DFT results

We ran r²SCAN+rVV10 on one adsorbed Al atom on an Cu(100) substrate (remark: this method missed its lab check on barriers) and found that its hopping barrier along the easiest diffusion direction is 0.562 eV and its activation energy for adatom exchange with a surface atom is 0.797 eV.